At the SOGGA level, VPd5 (Cmmm) shows a N(E) within ~0.2 eV of EF of 1.030 states/eV per atom, a DOS spin polarization near EF of 21.62 % and a maximum local spin moment of 0.460 μ_B.
At the DFT (PBEsol) level, Sb2B3N5 (I-4m2) (constrained to the Al2B3N5 lattice) shows a N(E) within ~0.2 eV of EF of 0.113 states/eV per atom.
At the OFR2 level, Y3C (R-3m) (at a pressure of 1 GPa) shows a N(E) within ~0.2 eV of EF of 1.092 states/eV per atom and an average Fermi velocity of 1.827 10⁵ m/s.
At the HLE17 level, SrAgO2 (Cmmm) shows a N(E) within ~0.2 eV of EF of 0.272 states/eV per atom.
According to mBEEF, L12 Pt3Sn ([110]–[001] shear strain: +5.4%) has a N(E) within ~0.2 eV of EF of 0.305 states/eV per atom, an average Fermi velocity of 3.226 10⁵ m/s, an energy relative to the unstrained structure of 10.90 meV atom⁻¹ and a shearing stress (τ) of 4.323 GPa.
According to DFT (PBEsol), Co4ZnIn3 (P4/mmm) has a N(E) within ~0.2 eV of EF of 0.666 states/eV per atom, a Hill-averaged shear modulus GH of 69.17 GPa, a VRH Young's modulus of 181.6 GPa, a stiffness matrix element C11 of 214.1 GPa, a stiffness matrix element C12 of 132.2 GPa and a stiffness matrix element C13 of 136.7 GPa.
At the DFT (PBEsol) level, Ta3Pd (Cmmm) (at a pressure of 4 GPa) shows a N(E) within ~0.2 eV of EF of 0.909 states/eV per atom and an average Fermi velocity of 4.212 10⁵ m/s.
According to HISS, InGa2BSb4 (R3m) (at a pressure of 1 GPa) has a N(E) within ~0.2 eV of EF of 0.028 states/eV per atom.
According to DFT (r2SCAN), VMo3 (Fm-3m) has a N(E) within ~0.2 eV of EF of 0.504 states/eV per atom and an average Fermi velocity of 6.746 10⁵ m/s.
According to hybrid DFT (HSE06), Cr4Zn2CAs (P-3m1) (remark: doubtful: the cell isn't fully relaxed) has a N(E) within ~0.2 eV of EF of 0.351 states/eV per atom, a DOS spin polarization near EF of -14.32 % and a maximum local spin moment of 3.956 μ_B.
In experiments on unstrained MnTe (NiAs type, P63/mmc), the ordered moment is 5 μB (for Mn). According to PBEsol+SOC, MnTe (P4/nmm) (constrained to the CoTe lattice) has a N(E) within ~0.2 eV of EF of 0.867 states/eV per atom, a maximum local spin moment of 1.800 μ_B and a largest single-atom μ_orb (magnitude) of 0.036 μ_B.
According to DFT (r2SCAN), ZrPt6Cu (P4/mmm) has a N(E) within ~0.2 eV of EF of 0.838 states/eV per atom.
At the r2SCAN+rVV10 level, Mg2CoZn3 (R-3m) (+1.2% shear strain between [11-20] and [1-100]) shows a N(E) within ~0.2 eV of EF of 0.476 states/eV per atom, an energy relative to the unstrained structure of 0.399 meV atom⁻¹ and a shearing stress (τ) of 0.713 GPa.
According to MS1, RbGeTe2 (I4/mcm) has a N(E) within ~0.2 eV of EF of 0.297 states/eV per atom.
At the optB86b-vdW level, Mo2S3 (P21/m) (remark: doubtful: the average over energy may be far from the value at the Fermi level itself, and can even change the other way) shows a N(E) within ~0.2 eV of EF of 0.446 states/eV per atom.
At the WC level, ordered Mg0.25Cd0.75Te (Pm-3m) shows a N(E) within ~0.2 eV of EF of 0.487 states/eV per atom.